{"compound": "tetragonal B2Cr2Ni", "space_group": "P4/mbm", "system": "Cr_Ni⁰ center, 40-atom supercell", "method": "DFT-r2SCAN", "density of states within about 0.4 eV of the Fermi level [states/eV per atom]": 0.666}
{"compound": "orthorhombic AlAu2Ba6(100) surface", "space_group": "Fmmm", "system": "film thickness 8.5 Å", "method": "DFT-HSE06", "work function [eV]": 2.47}
{"compound": "Zn2SiO4", "space_group": "I-42d", "system": "Mo substituting for Si, 1 in 6", "method": "AM05", "remark": "doubtful: it includes the strain energy of another functional's geometry", "substitution energy [eV]": 4.78}
{"compound": "tetragonal Pd5ScTe", "space_group": "P4/mmm", "system": "C_i⁰ center, 28-atom host supercell, chemical potentials taken from the elemental phases", "method": "DFT-PBEsol", "formation energy [eV]": 2.92}
{"compound": "monoclinic Cu3Pt2", "space_group": "Pm", "system": "Va_Cu⁰ center (site 5 of 6), Cu-rich case, periodic cell with 30 atoms", "method": "DFT-r2SCAN", "formation energy [eV]": 1.32}
{"compound": "FeGaV", "system": "(110) thin film, with a thickness of about 10 Å", "method": "DFT-HSE06", "calculated band gap [eV]": 0.00}
{"compound": "InGaAlSb3", "space_group": "Amm2", "system": "(010) surface, 8.7 Å film", "method": "DFT-r2SCAN", "density of states within about 0.2 eV of the Fermi level [states/eV per atom]": 0.291}
{"compound": "hexagonal AlCoTi", "space_group": "P6_3/mmc", "method": "EAM (force field)", "remark": "doubtful: it relaxed to a cell whose proportions differ from the given one's by over 8%", "volume [Å³ per atom]": 15.3}
{"compound": "rhombohedral BiGeScTe4", "space_group": "R3m", "system": "nanosheet, 1-layer slab", "method": "evGW0@r2SCAN", "calculated band gap [eV]": 1.53}
{"compound": "Ca2SnS3O", "space_group": "Pmc21", "method": "DFT-PBEsol", "remark": "doubtful: the cell and its end members may not have kept one structure", "energy of mixing from Ca2SnO4 and Ca2SnS4 in the Pbam structure [meV/atom]": 165.9}
{"compound": "cubic CoIrScTi", "space_group": "F-43m", "method": "GAM", "density of states within about 0.4 eV of the Fermi level [states/eV per atom]": 0.585, "spin polarisation near the Fermi level [%]": 36.59, "largest spin moment on one atom [μB]": 1.276}
{"compound": "tetragonal iron disilicide", "system": "Zr_Fe center, site fraction 1/8", "method": "DFT-r2SCAN", "remark": "doubtful", "density of states within about 0.4 eV of the Fermi level [states/eV per atom]": 0.306, "spin polarisation near the Fermi level [%]": 10.92, "net spin moment of the cell [μB]": 5.557, "largest spin moment on one atom [μB]": 1.150}
{"compound": "tetragonal Br2Cs2ORb2", "space_group": "I4/mmm", "system": "Va_Br⁰ center, 35-atom supercell", "method": "DFT-PBEsol", "net spin moment of the cell [μB]": 0.926, "largest spin moment on one atom [μB]": 0.010}
{"compound": "monoclinic ordered Cd0.2Hg0.8S(010) surface", "space_group": "Cm", "system": "film thickness 8.3 Å", "method": "PET-MAD-S 1.6 (machine-learned potential)", "surface energy [J/m²]": 0.26}
{"compound": "orthorhombic MgNiSn2(100) surface", "space_group": "Cmmm", "system": "film thickness 11.5 Å", "method": "DFT (LDA)", "remark": "doubtful: it includes the strain energy of another functional's geometry", "surface energy [J/m²]": 0.92}
{"compound": "cubic BaF8Ra3", "space_group": "Pm-3m", "method": "DFT-PBEsol", "bulk modulus [GPa]": 58}
{"compound": "SrCaAg", "space_group": "I4mm", "system": "(100) surface, 3.8 Å film", "method": "DFT-PBEsol", "remark": "doubtful: the cells may differ in a second way, such as a distortion that only some of them made, so their differences needn't come from the stated change", "density of states within about 0.2 eV of the Fermi level [states/eV per atom]": 0.426}
{"compound": "orthorhombic SSe2Y2(010) surface", "space_group": "Immm", "system": "film thickness 8.4 Å", "method": "GLLB-SC", "calculated band gap [eV]": 3.08}
{"compound": "orthorhombic ordered W0.5Mo0.5S1.5Se0.5", "space_group": "Pmc2_1", "method": "DFT-r2SCAN", "calculated widest gap near the Fermi level [eV]": 1.010, "calculated gap between filled and empty levels [eV]": 1.010}
{"compound": "KGaPo2", "space_group": "I4/mcm", "system": "Pb substituting for Ga, 1 in 8", "method": "r2SCAN+rVV10", "substitution energy [eV]": 0.52}
{"compound": "InGaBSb3", "space_group": "Imm2", "system": "(100) surface, 8.3 Å film", "method": "DFT-HSE06", "remark": "doubtful", "electron affinity [eV]": 4.15}
{"compound": "tetragonal AgTi2", "space_group": "I4/mmm", "system": "Pd_Ag center, site fraction 1/9", "method": "DFT-HSE06", "substitution energy [eV]": -1.32}
{"compound": "orthorhombic K2PdSe2", "space_group": "Cmc2_1", "method": "r2SCAN+SOC", "formation energy [eV per atom]": -1.04}
{"compound": "trigonal Co9MoTa2(0001) surface", "space_group": "P-3m1", "system": "film thickness 12.4 Å", "method": "DFT-r2SCAN", "surface energy [J/m²]": 2.98}
{"compound": "Sc2Pd2Pb", "space_group": "P4/mbm", "method": "PET-OMat-S (machine-learned potential)", "shear modulus (Hill average) [GPa]": 36.66, "Young's modulus (Hill average) [GPa]": 97.16, "elastic constant C11 [GPa]": 147.4, "elastic constant C12 [GPa]": 81.11, "elastic constant C13 [GPa]": 60.13, "elastic constant C33 [GPa]": 139.3}
{"compound": "trigonal Fe5Si(10-10) surface", "space_group": "P-3m1", "system": "film thickness 13.6 Å", "method": "DFT (LDA)", "remark": "doubtful: it includes the strain energy of another functional's geometry", "surface energy [J/m²]": 3.49}
{"compound": "CuAlSnSe4", "space_group": "Imma", "method": "DFT-HSE06", "calculated widest gap near the Fermi level [eV]": 0.730, "calculated gap between filled and empty levels [eV]": 0.730, "measured": "CuAlSnSe4 (tetragonal): band gap = 1.9 eV"}
{"compound": "In2CoNiSb2", "system": "(11-20) film, about 9 Å thick ({110} on the underlying cubic axes)", "method": "DFT-r2SCAN", "work function [eV]": 4.53}
{"compound": "tetragonal AuY2Zn7", "space_group": "P-4m2", "system": "Zn_Y⁰ center, 30-atom host supercell, chemical potentials taken from the elemental phases", "method": "PET-MAD-S 1.6 (machine-learned potential)", "remark": "doubtful: it relaxed to a cell whose proportions differ from the given one's by over 8%", "formation energy [eV]": 3.27}
{"compound": "orthorhombic ClO3SeSm(010) surface", "space_group": "Pnma", "system": "film thickness 3.6 Å", "method": "HISS", "electron affinity [eV]": 3.86}
{"compound": "monoclinic AlIn3N6Sc2", "space_group": "P2/m", "system": "O_N center (next to 2 Al, 3 In and 1 Sc), site fraction 1/12", "method": "WC", "remark": "doubtful: it includes the strain energy of another functional's geometry", "substitution energy [eV]": -1.97}
{"compound": "monoclinic AlGa3N3P", "space_group": "Pm", "method": "DFT-r2SCAN", "density [g/cm³]": 4.852, "mean distance to the nearest neighbour [Å]": 1.978, "lattice constant a [Å]": 5.453, "lattice constant b [Å]": 3.337, "lattice constant c [Å]": 5.816, "β of the conventional cell [°]": 90.18}